Calculated properties

r²SCAN-D4//ωB97X-D3(BJ) gives the bimolecular gas-phase exchange SiHCl₂CH₂CH₃ + Zn(C₂H₅)₂ → SiCl₂(CH₂CH₃)₂ + ZnH(C₂H₅) (remark: not checked against measurements) an activation enthalpy at 298 K (from separated reactants, singlet path) of 96.3 kJ/mol.
binary-encounter-Bethe (BEB) theory on G0W0 levels//ωB97X-D3(BJ) gives gaseous InH(OMe)2 (name: hydridodimethoxoindium) (remark: this method missed its lab check) a peak total electron-impact ionization cross section of 14.6 Å².
HISS gives As on Ga's site near the interface of Al2O3 on As-terminated GaAs(001) (5.2 Å into the GaAs from interface 2, the lower As-terminated (001) face of GaAs against Al2O3, at a site bonded to 4 As) (remark: one site in one model; the same calculation in HSE06 missed its lab check) a transition level above valence band of GaAs (+2/+1) of 0.51 eV and a transition level above valence band of GaAs (+1/0) of 0.86 eV.
DD-r²SCAN predicts that gold replacing zinc (Au_Zn) in zinc selenide (minimum-energy configuration at every charge state) (remark: not checked against measurements) has a transition level above valence band (+1/0) of 0.26 eV, a pressure coefficient of the transition level's height above the valence band (+1/0) of -13 meV/GPa and a pressure coefficient of the transition level's depth below the conduction band (+1/0) of 83 meV/GPa.
HSE06 ΔSCF on r²SCAN+rVV10 geometries gives a Si atom (bonded to 3 H and N) of intact adsorbed SiH3(NiPr2) on pristine β-Si₃N₄(0001) (surface coverage 0.67 nm⁻²) (remark: not checked against measurements; the surface is metastable, as it has a lower form; at best metastable, as a reacted form is lower) a core-level Si 2p3/2 binding-energy shift (relative to Si bonded to 3 H and N in gaseous SiH3(NiPr2)) of 1.30 eV.
a mean-field microkinetic model on r²SCAN+rVV10//rev-vdW-DF2 (worse than guessing on published processes) predicts that thermal ALD of Rh on Rh(111) from [RhCl(CO)2]2, then chd (doses: 10 Pa for 2 s then 100 Pa for 10 s, with 5 s purges, chd: 1,3-cyclohexadiene) (remark: this model missed its lab check; the model has no sink for the precursor's carbon, so any that stays limits growth; the slab's lower magnetic state isn't used; no growth of Rh, with solid C favoured; that may be false, as this functional puts deposition too far uphill; a gap in growth may be false, as a full layer can jam in the model) has a net Rh growth per cycle (300 °C) of 0.056 atoms/nm².
r2SCAN predicts that an added bromine atom in amorphous Ru₅₀Ta₅₀ (mean across supercells) (remark: not checked against measurements; a site's energy may be too low, if the glass itself settled; a most stable site has a host atom moved to another place, and a lower one may have been missed; the chain of hops may not join up in DFT; a learned potential made the glass) has a zero-point correction to the activation energy of diffusion of 0.00 eV.
rev-vdW-DF2//r²SCAN+rVV10 gives the removal of one surface atom as CH4(g) on 22.4 H/nm² adsorbed on the initially bare 4H-SiC (11-20) surface (1.07 nm² slab cell) (remark: not checked against measurements; a rebuilt layer, which a real surface needn't reach; an upper bound) a removal energy (at the easiest site found, with any ligands taken from the surface) of 2.93 eV.